revPBE gives K2PdBrCl3 (space group Amm2) a calculated bandgap of 1.35 eV.